Computed values

| crystal | case | functional | remark | result |
|---|---|---|---|---|
| interstitial O near the interface of amorphous Al2O3 on amorphous SiO2 | 4.7 Å into the amorphous Al2O3 from interface 1, bonded to 2 Al + 1 O at charge +1, bonded to 3 Al at charge -2 | DFT-HSE06 | one site in one model; a metastable level; includes a wider rearrangement of the stack; not converged with the cell's size; this method missed its lab check | 0/-1 trap level above the valence band edge of amorphous Al₂O₃ 2.35 eV; E_c − E(0/-1), amorphous Al₂O₃ 3.08 eV; 0/-1 trap level above the valence band edge of amorphous SiO₂ 2.87 eV; E_c − E(0/-1), amorphous SiO₂ 4.60 eV |
| interstitial H near the interface of Al2O3 on cation-terminated In0.5Ga0.5As(001) | 4.3 Å into the In0.5Ga0.5As from interface 1, the upper cation-terminated (001) face of In0.5Ga0.5As against Al2O3, bonded to 1 As at charge +1, bonded to 1 Ga at charge -1 | DFT-HSE06 | one site in one model; one charge is only metastable; its depth differs with its charge; this method missed its lab check | +1/-1 trap level above the valence band edge of amorphous Al₂O₃ 3.11 eV; E_c − E(+1/-1), amorphous Al₂O₃ 2.32 eV |
| O vacancy near the interface of orthorhombic Hf₀.₅Zr₀.₅O₂(100) on amorphous Al₂O₃ | interface 1, 5.9 Å deep in orthorhombic Hf₀.₅Zr₀.₅O₂, 1 bonds to Hf and 2 to Zr | DFT-HSE06 | one site in one model; a metastable level; this method missed its lab check | 0/-1 trap level above the valence band edge of amorphous Al₂O₃ 4.88 eV; E_c − E(0/-1), amorphous Al₂O₃ 0.56 eV; E_t − E_V (-1/-2, o-Hf₀.₅Zr₀.₅O₂) 4.97 eV; (-1/-2) defect level below E_C of o-Hf₀.₅Zr₀.₅O₂ 0.59 eV; -1/-2 trap level above the valence band edge of amorphous Al₂O₃ 4.76 eV; E_c − E(-1/-2), amorphous Al₂O₃ 0.68 eV |
| N_O near the a-Al₂O₃/a-InGa₃Zn₂O₈ interface | d = 1.1 Å from interface 1 into a-InGa₃Zn₂O₈, first shell 2 Ga / 1 In | DFT-HSE06 | one site in one model; a metastable level; the glass itself may hold the carrier; includes a wider rearrangement of the stack; not converged with the cell's size; this method missed its lab check | +1/0 trap level above the valence band edge of amorphous Al₂O₃ 2.17 eV; E_c − E(+1/0), amorphous Al₂O₃ 3.27 eV |